DFT results

| Crystal | Theory | Remark | Relative enthalpy ΔH of the singlet TS at 298 K (separated reactants as zero) [kJ/mol] |
|---|---|---|---|
| oxidative addition reaction NiCl<sub>2</sub> + Si<sub>2</sub>H<sub>6</sub> → Ni(SiH<sub>3</sub>)<sub>2</sub>Cl<sub>2</sub> in the gas phase | PBE0-D3(BJ)//ωB97X-D3(BJ) | the same calculation in ωB97M-V missed its lab check on activation energies; spin-contaminated; part of the path wasn't followed, so the barrier may be higher | 11.1 |